Calculated properties

[DFT-r2SCAN] ZnGe₃AsF in No. 74: total magnetic moment per atom = 0.00 μ_B/atom
[r2SCAN+rVV10] Ga2CrO6 in P-31m: total magnetic moment per atom = 0.00 μ_B/atom
[DFT-r2SCAN] Pt₂Gd₅Sb in No. 140: total magnetic moment per atom = 4.84 μ_B/atom
[r2SCAN+rVV10] Ta9Bi in Pmmn: total magnetic moment per atom = 0.00 μ_B/atom
[DFT-r2SCAN] Sr2Sm8S9F10 in I4/mmm (remark: 4f moments left out): total magnetic moment per atom = 0.00 μ_B/atom
[DFT-r2SCAN] CdNi₂Tb₂ in No. 65 (remark: 4f moments left out): total magnetic moment per atom = 0.00 μ_B/atom
[DFT-r2SCAN] Mo₃VAs in No. 129: total magnetic moment per atom = 0.00 μ_B/atom
[HSE06+D3] Sn₄Sc₁₆O₁₉F₁₈ in No. 1: total magnetic moment per atom = 0.00 μ_B/atom
[r2SCAN+rVV10] α-Zn₂BaAs₂ in No. 62: total magnetic moment per atom = 0.00 μ_B/atom
[r2SCAN+rVV10] ZrPdAu in P4/mmm: total magnetic moment per atom = 0.00 μ_B/atom
[DFT-r2SCAN] AcBO3 in Pm-3m: total magnetic moment per atom = 0.00 μ_B/atom
[DFT-r2SCAN] Sn₆Cu₃Gd₂ in No. 107 (remark: the magnetic order is undecided): total magnetic moment per atom = 0.01 μ_B/atom
[DFT-r2SCAN] Mg4Cu3As4 in P-42m: total magnetic moment per atom = 0.00 μ_B/atom
[DFT-PBE] Cu₁₃Sr₄ in No. 166: total magnetic moment per atom = 0.00 μ_B/atom
[DFT-r2SCAN] Au2Sb in P-3m1: total magnetic moment per atom = 0.00 μ_B/atom
[DFT-r2SCAN] ScMg₂SbO₆ in No. 146: total magnetic moment per atom = 0.00 μ_B/atom